Simulation summary

ordered K0.5Na0.25Li0.25AuS [Imm2, no. 44] / HSE06 (remark: doubtful: it includes the strain energy of another functional's geometry) / E_mix (ref. KNaAu2S2 and KLiAu2S2, both Amm2) -2.685 meV per atom